Calculated properties

* Cu2ZnSnSe2S2 (P1): PBEsol formation energy referenced to the I-4 phases of Cu2ZnSnS4 and Cu2ZnSnSe4 2.422 meV atom⁻¹